* AuCd, (11-20) film, about 8 Å thick, with In for the outermost Cd: DFT-PBE vacuum work function 4.24 eV
* CoPtCu (112̄0) surface (space group P3m1), 4.0 Å film: DFT-PBEsol vacuum work function 4.95 eV
* L10 PdPt (101) surface, 13.5 Å film: DFT-PBEsol vacuum work function 5.60 eV
* CoNi2Si6 (space group P-3m1), (10-10) surface, 13.1 Å film: DFT-r2SCAN vacuum work function 4.88 eV
* WC-type NbN (112̄0) surface, 8.8 Å film: DFT-PBEsol vacuum work function 4.16 eV [lab value: NbN (phase not stated): work function = 3.92 eV]
* tetragonal rutile VO₂ (001) surface, 4.2 Å film: DFT-PBEsol vacuum work function 4.78 eV [lab value: VO2 (P21/c): work function = 4.81 eV]
* PtNiGeSi (100) surface (space group Pmn2₁), 3.5 Å film: DFT-PBE vacuum work function 4.79 eV
* HfZr (101̄0) surface (space group R3̄m), 4.5 Å film: DFT-PBEsol vacuum work function 3.92 eV